DFT results

compound	space group	theory	remark	harmonic free energy of formation at 200 °C [eV/atom]	harmonic free energy of formation at 300 °C [eV/atom]	harmonic free energy of formation at 400 °C [eV/atom]
C14 HfAl2	P63/mmc	RPBE//rev-vdW-DF2	not checked against measurements	-0.406	-0.400	-0.394